First-principles data

2H-AlN, Au incorporated on the Al sublattice, charge +2, spin 1, about C3v symmetry, nucleus: N with 4 Al at 1.87 to 1.90 Å, 2.91 Å from the atom with the most spin, mean of 6 alike | r2SCAN on HSE06 geometries (remark: in a test radical the isotropic part was over 25% off the all-electron value) | isotropic hyperfine parameter A_iso of ¹⁴N 1.76 MHz | ¹⁴N dipolar HFCC A_dip (A∥ = A_iso + 2A_dip) 1.21 MHz
wurtzite GaN (P63mc), Mn on Ga's site next to Sn on Ga's site, charge 0, spin 5/2, about C1 symmetry, nucleus: N with 2 Ga at 1.92 to 1.93 Å, 1 Sn at 2.00 Å and 1 Mn at 2.09 Å, 2.09 Å from the atom with the most spin | r2SCAN on HSE06 geometries (remark: in a test radical the isotropic part was over 25% off the all-electron value) | isotropic hyperfine parameter A_iso of ¹⁴N 2.92 MHz | ¹⁴N dipolar HFCC A_dip (A∥ = A_iso + 2A_dip) 0.39 MHz
BN (F-43m), S on N's site next to a vacancy of N, charge +1, spin 1/2, about Cs symmetry, nucleus: N with 4 B at 1.55 to 1.58 Å, 3.14 Å from the atom with the most spin, mean of 2 alike | PBEsol on HSE06 geometries (remark: a lower, rearranged state exists) | isotropic hyperfine parameter A_iso of ¹⁴N 11.4 MHz | ¹⁴N dipolar HFCC A_dip (A∥ = A_iso + 2A_dip) 0.97 MHz | net spin within the atom's Voronoi cell 0.016 electrons